First-principles data

* Sn2SSeTe2 [P3m1], -1% isotropic strain within the (0001) plane: r2SCAN+D3(BJ) lowest zone-center optical phonon frequency (negative if imaginary) 23.43 cm^-1
* Cd2Zn2S3Se [Cmm2]: MACE-MPA-0 (machine-learned potential) lowest zone-center optical phonon frequency (negative if imaginary) 50.01 cm^-1
* HfSn2S6 [R-3], external pressure of 2 GPa: HSE06+D3(BJ) lowest zone-center optical phonon frequency (negative if imaginary) 40.03 cm^-1
* 4H-SnS2, [1-100], [11-20] shear strain component = +0.75%: optB88-vdW lowest zone-center optical phonon frequency (negative if imaginary) 31.11 cm^-1
* Mg2Al2Te4Se [P-3m1], -0.5% uniaxial strain along [1-100]: PET-OMAD-S+D3(BJ) (machine-learned potential) lowest zone-center optical phonon frequency (negative if imaginary) 29.94 cm^-1
* Pd4Au [Immm], +1.5% biaxial strain in the (010) plane, other dimensions held: EAM (force field) lowest zone-center optical phonon frequency (negative if imaginary) 54.82 cm^-1
* YNi4Sn [Cmmm]: hybrid DFT (HSE06) lowest zone-center optical phonon frequency (negative if imaginary) 81.26 cm^-1
* CdSe [R3m]: DFT (PBEsol) lowest zone-center optical phonon frequency (negative if imaginary) 24.18 cm^-1